Task: estimate the r2SCAN+U result for SrLa₃Ni₂O₈ in Amm2.
Answer: electron DOS effective mass 3.0 m_e, conduction band effective density of states N_c at 300 K 1.3e+20 per cm³, E(next same-spin CB) − E(lowest CB) 3.16 eV, energy separation to the opposite-spin conduction band minimum 1.46 eV, m_h 0.70 m_e and valence-band density-of-states effective mass 2.3 m_e

Q: What does r2SCAN shifted to the HSE06 gap + spin-orbit coupling give for Li₆TlNbO₆ in R-3m?
A: The direct-transition absorption onset at α = 1 × 10⁴ cm⁻¹ is 4.46 eV, the calculated absorption threshold measured from the band-gap energy is 0.15 eV, the direct-transition absorption onset at α = 10 × 10⁴ cm⁻¹ is 4.61 eV, the α at 589 nm (direct transitions only) is 0.00 per μm and the maximum theoretical PV efficiency for a 0.5-micrometer-thick absorber (direct absorption only) is 0.0 %.

Q: What does r²SCAN give for Y₃Pd₄Sn₄ in Immm?
A: The atomic volume is 22 A^3/atom.

Task: estimate the r²SCAN result for Sr2Rh2Al3 in C2/m.
Answer: spectral extent of optical hyperbolicity 0.00 eV and mean interband ε″ (800–2500 nm) 35

Q: What does r²SCAN give for MoNi₁₂Sn₃ in P4/mmm?
A: The zz component of the Mo electric-field-gradient tensor in its principal axis system is 4.47 ×10²¹ V/m², the EFG asymmetry (Mo) is 0.00, the magnitude of C_Q(Mo) is 2.38 MHz and the highest nuclear quadrupole resonance frequency of molybdenum is 0.714 MHz.

Q: What does r2SCAN+rVV10 give for the Mössbauer signal from 121Sb nuclei in SnSb₁₁ in P3m1?
A: The ⟨δ⟩ relative to InSb is -2.49 mm/s.

Q: What does r²SCAN give for Y2TiCo2 in Immm?
A: The magnetization M is 0.0 μB per atom.

Q: What does r²SCAN give for Mn₂RuSe₄ in C2/m?
A: The atomic volume is 19 A^3/atom.